First-principles data

[r²SCAN] K6ReP4 in P6_3mc, #186: width of the magnon spectrum = 71 meV
[r²SCAN+rVV10] CsAs in P-62m, #189: shortest As–As distance = 2.45 Å, Cs–As nearest-neighbor distance = 3.51 Å
[r²SCAN+rVV10] CrW2Se4S2 in Pc: Cr 3d orbital occupancy per atom = 4.9, centre of gravity of the occupied Cr 3d states with respect to the Fermi energy = -2.64 eV, W 5d orbital occupancy per atom = 5.0, centre of gravity of the occupied W 5d states with respect to the Fermi energy = -2.97 eV, Se 4p orbital occupancy per atom = 4.2, centre of gravity of the occupied Se 4p states with respect to the Fermi energy = -3.51 eV
[r²SCAN+U] CoGa2TeO8 in Cmmm, #65: volume = 10.0 A^3/atom
[r²SCAN] K2VPN4 in I-4, #82: heat of formation = -0.87 eV per atom
[r²SCAN+U+rVV10 shifted to the HSE06 gap] CsDyMnCl6 in P312, #149: RI (long-wavelength limit) = 1.65, optical dielectric constant = 2.71, n at 589 nm = 1.67, long-wavelength birefringence = 0.006, birefringence at a wavelength of 589 nm = 0.007, Abbe number = 42
[r²SCAN] YTcO4Br in C2/m, #12: splitting between the top valence band and the next same-spin band = 0.00 eV
[r²SCAN] CaLa2PtAl3Ge2 in Amm2: Ca-site Vzz = 0.82 ×10²¹ V/m², (Vxx − Vyy)/Vzz at the Ca site = 0.65, modulus of the calcium nuclear quadrupole coupling e²Qq/h = 0.811 MHz, frequency of the uppermost Ca NQR line = 0.166 MHz, La-site Vzz = -3.17 ×10²¹ V/m², (Vxx − Vyy)/Vzz at the La site = 0.88
[r²SCAN+rVV10] RbK2Au3P2 in R-3m, #166: Rb 4p orbital occupancy per atom = 6.0, occupied Rb 4p band center relative to the valence band maximum = -11.97 eV, K 3p orbital occupancy per atom = 6.0, occupied K 3p band center relative to the valence band maximum = -14.44 eV, Au 5d orbital occupancy per atom = 9.7, occupied Au 5d band center relative to the valence band maximum = -3.86 eV
[HSE06] Fr2RbYCl6 in Fm-3m: calculated direct gap Eg^dir = 6.21 eV, calculated band gap with SOC = 6.19 eV, calculated lowest direct bandgap including spin-orbit interaction = 6.19 eV
[r²SCAN+rVV10] C16H22ORu in P-1, #2: mh* (7° from b*) = 5.1 m₀, effective hole mass along a direction tilted 12° from the normal to the a–b plane = 12 m₀, hole mass 9° off the a-axis = 42 m₀
[r²SCAN+rVV10 shifted to the HSE06 gap] La3InSe6 in Cmc2_1, #36: refractive index na at 589 nm = 2.80, refractive index along the b axis at 589 nm = 2.75, n (E ∥ c, λ = 589 nm) = 2.86
[HSE06] ZrMoO5 in C2/c: calculated direct gap Eg^dir = 3.62 eV, calculated band gap with SOC = 3.58 eV
[r²SCAN] KHgP3O9 in P212121: me* (DOS) = 0.87 m₀, effective density of states at the conduction band edge at 300 K = 2e+19 cm⁻³, energy separation to the next conduction band = 0.19 eV, hole effective mass = 9.4 m₀, valence band DOS mass = 12 m₀, effective valence band density of states (300 K) = 1.1e+21 cm⁻³
[r²SCAN+U shifted to the HSE06 gap] CaLa2Cr2Ti2O12 in C2, #5: RI (long-wavelength limit) = 2.40, optical dielectric constant = 5.75, n at 589 nm = 2.61, long-wavelength birefringence = 0.228, birefringence at a wavelength of 589 nm = 0.424, energy at which direct absorption first reaches 1 per micrometre = 1.86 eV
[r²SCAN+U] Cr2Am(P2O7)2 in P-1, #2: P–O nearest-neighbor distance = 1.49 Å, Cr–O nearest-neighbor distance = 1.95 Å, Am–O nearest-neighbor distance = 2.67 Å
[r²SCAN+rVV10] MgHgSe2 in Cm, #8: pressure coefficient of the band gap dE_g/dP = 49.7 meV/GPa, calculated volume deformation potential of the band gap aV = -2.55 eV, calculated dE_g^dir/d ln V = -2.55 eV, incompressibility K = 51.3 GPa
[r²SCAN+rVV10] NiS2F2 in P-1, #2: total magnetic moment per atom = 0.00 μ_B/atom
[r²SCAN+rVV10] CsLa2CuTeS3 in Cmcm, #63: effective electron mass in the a direction = 0.30 m₀, electron effective mass along b = 0.77 m₀, electron effective mass along c = 1.6 m₀
[r²SCAN+U+rVV10] RbNaFe2Cl8 in C2/m, #12: hole effective mass along the b axis = 3.8 m₀, effective hole mass along a direction tilted 2° from the normal to the b–c plane = 5.6 m₀, effective hole mass along a direction tilted 2° from the c axis = 23 m₀
[r²SCAN] LaPtGaSi in Cmcm, #63: ρλ figure of merit along the worst transport axis = 47.0 ×10⁻¹⁶ Ω m²
[r²SCAN] CrFe4Al3 in P4/mmm, #123: Cr–Fe nearest-neighbor distance = 2.46 Å, Fe–Al nearest-neighbor distance = 2.51 Å
[r²SCAN+U] GaVO3 in Cmcm: modulus of the vanadium nuclear quadrupole coupling e²Qq/h = 5.73 MHz, frequency of the uppermost V NQR line = 1.13 MHz
[r²SCAN] BaIrSn2 in Cmcm, #63, Mössbauer hyperfine parameters of 119Sn: tin isomer shift referenced to SnO2 or CaSnO3 = 1.89 mm/s, ΔEQ(Sn) = -0.79 mm/s, Sn-site Vzz = 9.18 ×10²¹ V/m², (Vxx − Vyy)/Vzz at the Sn site = 0.46
[HSE06] silver chromate in I-42m, #121: calculated direct gap Eg^dir = 2.14 eV, calculated band gap with SOC = 2.11 eV [observed: Ag2CrO4 (phase not stated): band gap = 1.8 eV (approximate value)]
[r²SCAN] YPtSn2 in P4/nmm: ε2^inter(0.5 eV) = 21, ε2^inter(0.75 eV) = 13, ε2^inter(1 eV) = 20, ε2^inter(1.25 eV) = 19, ε2^inter(1.5 eV) = 17, ε2^inter(2 eV) = 19
[r²SCAN + SOC] potassium metaborate in R-3c, #167: valence-band spin splitting Δv = 0.00 meV, valence-band spin-splitting coefficient α = 0.00 eV Å, spin splitting of the conduction band = 0.00 meV, spin-splitting coefficient αCB = 0.00 eV Å
[r²SCAN+U] Ba4Mn3O10 in Cmce: B0 = 111 GPa
[r²SCAN] Y2PtSi3 in P6/mmm, #191: ⟨ε2^inter⟩ (800–2500 nm) = 15
[r²SCAN] La3AgSiS7 in P63: average QTAIM atomic volume of Ag = 17.8 Å3, average QTAIM atomic volume of La = 20.9 Å3, average QTAIM atomic volume of Si = 5.5 Å3, average QTAIM atomic volume of S = 27.4 Å3
[r²SCAN+rVV10 shifted to the HSE06 gap] K3CeU2Te6 in C2/m, #12: RI (long-wavelength limit) = 2.57, optical dielectric constant = 6.62, n at 589 nm = 2.36, long-wavelength birefringence = 0.376, birefringence at a wavelength of 589 nm = 0.168, energy at which direct absorption first reaches 1 per micrometre = 1.35 eV
[r²SCAN] ZrMn2BC in Cmcm, #63: Zr 4d orbital occupancy per atom = 2.9, Mn 3d orbital occupancy per atom = 5.7, centre of gravity of the occupied Mn 3d states with respect to the Fermi energy = -2.94 eV, B 2p orbital occupancy per atom = 2.7, centre of gravity of the occupied B 2p states with respect to the Fermi energy = -3.78 eV, C 2p orbital occupancy per atom = 3.3